Computed values

Q: What does PBEsol at r2SCAN's lattice give for interstitial H complexed with B substituting for Ge (H(i)–B(Ge)) in zincblende Si0.5Ge0.5 (an ordered alloy, charge 0, C3v symmetry)?
A: The bond length H-B (at the defect, 64-site cell, one k-point) is 1.335 Å.

Q: What does HSE06 at r2SCAN's lattice give for interstitial H complexed with B substituting for C (H(i)–B(C)) in 4H-SiC [P63mc, no. 186] (4H polytype, charge 0, Cs symmetry)?
A: The bond length H-B (at the defect) is 1.186 Å.

Q: What does PBEsol at r2SCAN's lattice give for interstitial H (H(i)) in c-BN (charge -1, C3v symmetry)?
A: The bond length H-B (at the defect) is 1.248 Å.